First-principles data

InGaZnO4 in the amorphous state, O vacancy holding two H (charge +1; as two H on metals; the missing O was bonded to 1 Ga and 3 Zn; nearest metals Zn at 1.8 Å, Zn at 1.9 Å, Zn at 2.6 Å, Ga at 3.1 Å and In at 3.4 Å) by r2SCAN (remark: not checked against measurements; a learned potential made the glass; the structure isn't a minimum in HSE06; this form is never the stable one in HSE06) -> rms EPR linewidth ΔB_rms (whole pattern, In, Ga and H hyperfine structure) 16.0 mT, square root of the second central moment of the full EPR spectrum due to In, Ga and H hyperfine interactions without the nucleus contributing most 9.5 mT, normalized participation ratio of the spin density (~170-atom cell) 0.054
gaseous ZnMe2(NCMe)⁻, doublet, anion of: (acetonitrile)dimethylzinc by ωB97X-D3(BJ) (remark: the ion is at best metastable) -> Hirshfeld charge q(Zn) 0.39 e, q_Hirshfeld per Me ligand -0.40 e, Hirshfeld charge on the acetonitrile ligand -0.59 e, Hirshfeld spin on Zn 0.05, spin population (Hirshfeld) of each Me ligand 0, Hirshfeld spin population on the acetonitrile ligand 0.94
the gas-phase dissociative electron attachment e⁻ + SiMe2(NCO) → SiMe2 + NCO⁻ by B2GP-PLYP-D3(BJ)//ωB97X-D3(BJ) (remark: not checked against measurements) -> Eth (thermochemical, 0 K) 0.66 eV
surface-fluorinated α-Al2O3(0001) having 15.3 bridge-bonded F/nm² and then taking up 5.8 HF/nm², 1.37 nm² cell by r2SCAN+rVV10 (remark: a rebuilt layer, which a real surface needn't reach) -> number of cleaved back bonds in the supercell 8
the reaction CH2NH* → CHNH* + H* on Al-terminated θ-CuAl2(001) by rev-vdW-DF2 (remark: not checked against measurements) -> ΔE of reaction with adsorbates at infinite separation 0.88 eV
anatase TiO2 co-doped with 1 Dy on Ti and 1 F on O sites per 8 formula units, lowest arrangement found, stress-free, space group Cm, the ideal anatase cell's axes a ≤ b, single domain at 0 K and fixed strain by PBEsol (remark: the same calculation in r2SCAN+rVV10 missed its lab check; the anatase cell is probably only metastable; a very soft mode makes the permittivity uncertain along one axis; functionals disagree over twofold along one direction; the cell is polar, so this may be a frozen ferroelectric's response) -> average static dielectric constant 120, zero-frequency relative permittivity along a 45.2, total (electronic + ionic) dielectric constant along b 290, zero-frequency relative permittivity for E ∥ c 24.9
monoclinic HfO2, Hf-site La, in its lowest form at each charge by DD-r2SCAN (remark: the supercell may bias an open shell's anisotropy; not checked against measurements) -> dE_f/dε for biaxial strain in the (001) plane, tension positive, q = 0 -248 meV/%, strain coefficient of the formation energy for uniaxial stress along [100], tension positive, charge state q = 0 -47 meV/%
amorphous GaZnO_x (Ga/Zn = 1/2), O atom (bonded to 1 Ga and 3 Zn at 1.88 to 2.06 Å), defect-free, quenched sample 2 by HSE06 on r2SCAN geometries (remark: such values missed their lab check; a learned potential made the glass; the sign means little, as η is near 1) -> C_Q (e²qQ/h) of ¹⁷O -2.54 MHz